First-principles data

We ran HISS+SOC on Pt2Ni2AgIrAl6 (space group I4mm) and found that its calculated band gap is 0.00 eV.
We ran hybrid DFT (HSE06) on Pb3Sn2SeTe4 (space group I4mm) (at 1.5 GPa) and found that its calculated band gap is 0.34 eV.
When GdTeF (space group P4/nmm) is calculated with B3LYP, the calculated band gap is 1.36 eV.
When LuIn2GaN4 (space group P3m1) is calculated with TPSSh, the calculated band gap is 1.23 eV.
When BeZnS2 (space group P-4m2) is calculated with DFT (r2SCAN), the calculated band gap is 3.53 eV.
We ran SG4 on Be2Cd2Se3Te (space group Pm) and found that its calculated band gap is 0.58 eV.
We ran RS-DDH+SOC on MgIn2S4 (space group P-42m) and found that its calculated band gap is 3.19 eV.
We ran vdW-DF-cx on MnNiCu2 (space group I4/mmm) (on the lattice of MnPtCu2) and found that its calculated band gap is 0.00 eV.
When ZrRhPdAu (space group Pmmm) (+1.6% uniaxial deformation along [010], cell otherwise fixed) is calculated with DFT (r2SCAN), the calculated band gap is 0.00 eV.
We ran HSE06+D3(BJ) on GeBiTe2Se (space group C2) and found that its calculated band gap is 0.43 eV.
When Nb3VMo4 (space group P4/mmm) is calculated with rMS-RPBEl, the calculated band gap is 0.00 eV.
When Cd2InN (space group R-3m) (on the lattice of Mg2InN) is calculated with DFT (r2SCAN), the calculated band gap is 0.00 eV.
When Rb2K2BeAsP (space group R3m) (uniaxial [11-20] strain of -1%) is calculated with mTASK, the calculated band gap is 3.90 eV.
We ran r²SCAN0 on YScO3 (space group Imma) and found that its calculated band gap is 6.36 eV. Experiment gives YScO3 (amorphous) a band gap of 6.0 eV (film).
When rhombohedral KNbO3 (space group R3m) (uniaxial [11-20] strain of +1.5%) is calculated with TASK, the calculated band gap is 2.98 eV.
We ran r²SCAN+D3(BJ)-ATM+SOC on Sc3RhIn3Si2 (space group P-62m) and found that its calculated band gap is 0.00 eV.